compound & space group & case & theory & result \\
\hline
Ta5Ru & Cmmm & (010) surface, 20.5 Å film & WC & density of states within about 0.2 eV of the Fermi level 0.888 states/eV per atom \\
(10-10) Zr3Ti3SiAs2 surface & P-62m, No. 189 & slab thickness = 17.9 Å & r²SCAN+SOC & density of states within about 0.2 eV of the Fermi level 0.657 states/eV per atom \\
(11-20) HfZrCTe surface & P-3m1, No. 164 & slab thickness = 7.0 Å & rev-vdW-DF2 & density of states within about 0.2 eV of the Fermi level 0.643 states/eV per atom \\
Sr2InSn & P21/m & (100) surface, 18.7 Å film & r²SCAN+SOC & density of states within about 0.2 eV of the Fermi level 0.507 states/eV per atom \\
V4Ru3Co & P4/mmm & - & DFT-PBEsol & density of states within about 0.2 eV of the Fermi level 1.305 states/eV per atom; spin polarisation near the Fermi level -13.55 %; shear modulus (Hill average) 82.83 GPa; Young's modulus (Hill average) 224.7 GPa; elastic constant C11 337.9 GPa; elastic constant C12 244.7 GPa \\
Rh5Zn4Si & P4/mmm, No. 123 & - & N12 & density of states within about 0.2 eV of the Fermi level 0.407 states/eV per atom \\
(001) PtPd8 surface & I4/mmm, No. 139 & slab thickness = 3.9 Å & DFT-r2SCAN & density of states within about 0.2 eV of the Fermi level 1.938 states/eV per atom \\
Ca6NiSb2 & P-62m, No. 189 & - & DFT-PBEsol & density of states within about 0.2 eV of the Fermi level 0.684 states/eV per atom; shear modulus (Hill average) 22.17 GPa; Young's modulus (Hill average) 55.81 GPa; elastic constant C11 68.82 GPa; elastic constant C12 25.46 GPa; elastic constant C13 23.78 GPa \\
FeNi5Ga2 & I4/mmm, No. 139 & - & DFT-HSE06 & density of states within about 0.2 eV of the Fermi level 0.300 states/eV per atom; spin polarisation near the Fermi level -10.01 %; largest spin moment on one atom 3.517 μB \\
FePt2 & I41/amd & (001) surface, 23.0 Å film & HISS & density of states within about 0.2 eV of the Fermi level 0.323 states/eV per atom; spin polarisation near the Fermi level 7.24 %; largest spin moment on one atom 3.670 μB \\
TaNbN & P21/m & - & DFT-r2SCAN & density of states within about 0.2 eV of the Fermi level 0.411 states/eV per atom \\
(11-20) YZrCu2Ga2 surface & P-6m2, No. 187 & slab thickness = 6.4 Å & DFT-PBEsol & density of states within about 0.2 eV of the Fermi level 0.980 states/eV per atom \\